{"formula": "CuSn", "sg": "P6/mmm, hexagonal", "xc": "vdW-DF2", "mean density of states in a window of roughly ±0.2 eV centred on EF [states/eV per atom]": 0.468}
{"formula": "ordered Ga1.5Al0.5NSb", "sg": "R3m, rhombohedral", "xc": "MS-B86bl", "mean density of states in a window of roughly ±0.2 eV centred on EF [states/eV per atom]": 0.293}
{"formula": "Hf2Ta3Pt", "sg": "R-3m, rhombohedral", "case": "cell parameters taken from Hf2V3Pt", "xc": "LDA", "mean density of states in a window of roughly ±0.2 eV centred on EF [states/eV per atom]": 0.611}
{"formula": "NdInOSe2", "sg": "P4/nmm, tetragonal", "xc": "HSE06", "mean density of states in a window of roughly ±0.2 eV centred on EF [states/eV per atom]": 0.647, "spin polarization P close to the Fermi level [%]": 100, "largest atomic spin magnetic moment [Bohr magnetons]": 2.916}
{"formula": "RbIn2", "sg": "Imma, orthorhombic", "xc": "PBEsol", "mean density of states in a window of roughly ±0.2 eV centred on EF [states/eV per atom]": 0.659, "Voigt–Reuss–Hill shear modulus [GPa]": 11.04, "Hill Young's modulus EH [GPa]": 28.47, "Poisson's ratio νH in the Hill approximation": 0.290, "speed of sound (longitudinal, polycrystalline) [km/s]": 2.646, "polycrystalline shear wave velocity [km/s]": 1.440}
{"formula": "Ni3Pd", "sg": "I4/mmm, tetragonal", "xc": "r²SCAN+SOC", "mean density of states in a window of roughly ±0.2 eV centred on EF [states/eV per atom]": 1.303, "largest atomic spin magnetic moment [Bohr magnetons]": 0.824, "largest single-atom μ_orb (magnitude) [Bohr magnetons]": 0.060}
{"formula": "VSi2 (vanadium disilicide)", "sg": "Cmcm, orthorhombic", "case": "cell parameters taken from TiSi2", "xc": "PBEsol", "mean density of states in a window of roughly ±0.2 eV centred on EF [states/eV per atom]": 0.612}
{"formula": "MoPt", "sg": "Amm2, orthorhombic", "xc": "r²SCAN+rVV10", "mean density of states in a window of roughly ±0.2 eV centred on EF [states/eV per atom]": 0.661}